Computed values

formula  symmetry  system  method  remark  max. atomic spin moment ms [μB]  lab value
K2V5O10 (potassium vanadium oxide)  P1  -  PBE+U  -  1.830  -
Sr2RhVO6  Fm-3m  -  PBE+U  -  0.000  -
cupric chloride  -  two-dimensional (2D) nanosheet  HSEsol  -  0.603  -
SnCuSi2O6  C2/c  -  PBEsol  -  0.606  -
FeKGe3O8  P-1  -  PBE+U  -  4.260  -
Li2MnFeO4 (lithium manganese iron oxide)  P2  -1% (001) biaxial strain  PBEsol  -  3.680  -
WReSe4 (tungsten rhenium selenide)  P-6m2  -  PBE+D3(BJ)  doubtful  0.328  -
LaV4Al8 intermetallic  I4/mmm  -  PBE  -  0.000  -
NaCrMn3O8 (sodium chromium manganese oxide)  P-1  -  PBEsol  -  2.709  -
LiCr2InF8 (lithium chromium indium fluoride)  I422  -  PBE  -  3.659  -
Ag2TlVF7 (silver thallium vanadium fluoride)  Imma  -  PBE+U  -  1.370  -
VNi2TeO6  R3  -  PBE+U  -  1.760  -
ZrCr6Ga6 intermetallic  Immm  -  PBE  -  0.030  -
LiCrS2 (lithium chromium sulfide)  P-3m1  -  PBE  not the ground state  2.689  ordered moment 2.26 μB (for Cr, powder neutron diffraction)
NdGa intermetallic  Cmcm  -  PBEsol  -  3.384  -
Bi2RuScO6 (bismuth ruthenium scandium oxide)  P4/mmm  at a pressure of 8 GPa  HSEsol  -  0.761  -